Calculated properties

With PBEsol, we obtain for Ta-for-Cu substitution at the (101)[010] symmetric tilt grain boundary in the θ phase CuAl2 (1 solute atom per 0.92 nm²) (remark: not checked against measurements; a lower structure of the clean boundary exists; the solute relaxes over 1 Å off that site) a segregation energy at the most stable site, relative to a substitutional site in bulk CuAl2 (negative = favorable segregation) of -0.28 eV.